{"compound": "silicon vacancy near the interface between SiO2 and Si0.75Ge0.25(110) strained to the Si lattice", "system": "8.7 Å from the interface 1 plane, in Si0.75Ge0.25, coordinated to 4 Si", "method": "HISS", "remark": "one site in one model; one charge is only metastable; a nearby site is lower; a lower state of another sort isn't counted; not converged with the cell's size; the same calculation in HSE06 missed its lab check", "Et − Ev (+2/+1), Si0.75Ge0.25 [eV]": -0.20}